Simulation summary

## La3PbC [#221]
r²SCAN+rVV10 results
calculated band gap: 0.00 eV

## Li3InSe2Cl2 [#115], point defect S_Cl
r²SCAN+rVV10, against HSE06's band edges results
defect's donor level, below the conduction-band bottom: 2.32 eV

## SrThPt4 [F-43m], face: (1 0 0)
r²SCAN results
mean surface energy of the equilibrium shape: 1.09 J/m²
share of the equilibrium shape on its main form of face: 58 %
flatness of the equilibrium shape: 1
elongation of the equilibrium shape: 1
sphericity of the equilibrium shape: 0.93
formation energy of a 5 nm particle: -0.854 eV per atom

## LiNiAlBr6 [#2]
r²SCAN results
remark: the magnetic order is undecided
largest atomic moment: 1.58 μB
magnetisation: 0.09 T
lead of parallel spins over the best other order: -2 meV per magnetic atom